Simulation summary

According to r²SCAN+rVV10, polar orthorhombic (Pca21) Hf0.5Zr0.5O2 with La on 3.12% of the cation sites, Gd on 3.12% of the cation sites and compensating vacancies on 1.56% of the O sites (stress-free, one quasi-random Hf15Zr15LaGdO63 cell, uniform polarization reversal with the polar and spacer layers swapping roles) has an average anion displacement relative to the cations of 0.529 Å and an effective charge per anion over the polarization reversal path of -1.95 e.
At the r²SCAN+rVV10 level, the polar Pca2₁ phase of Hf0.5Zr0.5O2 with 6.25 cat.% Sr and compensating vacancies on 3.12% of O sites (film orientation (111), biaxial strain 0%, one Hf15Zr15Sr2O62 SQS, switching path: uniform, via Pbcm, oxygen through the cation planes) shows an average anion displacement relative to the cations of 0.678 Å and an effective charge per anion over the polarization reversal path of -2.01 e.
At the r²SCAN+rVV10 level, the polar Pca2₁ phase of ZrO2 with 6.25 cat.% Nd and compensating vacancies on 1.56% of O sites (Zr30Nd2O63 SQS (one configuration), (111) film strained biaxially by -2%, collective polarization reversal, o-t-o path) shows an average anion displacement relative to the cations of 0.506 Å and an effective charge per anion over the polarization reversal path of -1.98 e.
At the r²SCAN+rVV10 level, Mg and Zr co-doped wurtzite AlN (16.7% and 16.7% of cation sites, respectively) ((0001)-oriented film at +3% epitaxial strain, biaxial, one Al32Mg8Zr8N48 special quasirandom structure, uniform switching through the hexagonal layered (h-BN-type) phase) shows an average anion displacement relative to the cations of 0.895 Å and an effective charge per anion over the polarization reversal path of -3.08 e.
According to r²SCAN+rVV10, polar orthorhombic (Pca21) HfO2 with Se on 1.56% of the anion sites (stress-free, Hf32O63Se cell, uniform polarization reversal with oxygen crossing the cation planes, through Pbcm) has an average anion displacement relative to the cations of 0.661 Å and an effective charge per anion over the polarization reversal path of -2.05 e.
According to r²SCAN+rVV10, wurtzite Al0.75Sc0.25N with silicon substituted on 6.25% of cation sites and a compensating cation-vacancy concentration of 2.08% of cation sites ((0001)-oriented film at +3% epitaxial strain, biaxial, one Al32Sc12Si3N48 special quasirandom structure, uniform switching through the hexagonal layered (h-BN-type) phase) has an average anion displacement relative to the cations of 0.901 Å and an effective charge per anion over the polarization reversal path of -3.12 e.
According to r²SCAN+rVV10, the polar Pca2₁ phase of Hf0.75Zr0.25O2 with 6.25 cat.% Sc and compensating vacancies on 1.56% of O sites (zero stress, single Hf23Zr7Sc2O63 SQS, homogeneous polarization switching via the tetragonal phase) has an average anion displacement relative to the cations of 0.544 Å and an effective charge per anion over the polarization reversal path of -1.95 e.